Compound	Space group	Functional	Hole effective mass m_h* harmonically averaged over directions [mₑ]
cubic ordered Mg1.5Zn1.5P2	P-43m, #215	r²SCAN	0.312